DFT results

When Ca2Cu3Ge (space group #194) is calculated with HSEsol, the near-Fermi-level density of states (DOS, window half-width ≈ 0.4 eV) is 0.337 states/eV per atom.
When FeCo2Pt (space group P4/mmm) is calculated with HSE06, the near-Fermi-level density of states (DOS, window half-width ≈ 0.4 eV) is 0.310 states/eV per atom, the spin polarization around the Fermi energy is -51.48 % and the maximum spin magnetic moment on a single atom is 3.414 μ_B.